First-principles data

| compound | symmetry | method | theoretical band gap [eV] |
|---|---|---|---|
| ordered Ge<sub>0.5</sub>Si<sub>0.5</sub>O<sub>2</sub> | I4<sub>1</sub>md | HSE06@PBE | 4.85 |
| ordered Sn<sub>0.25</sub>Si<sub>0.75</sub> | R3m | HSE06 | 0.72 |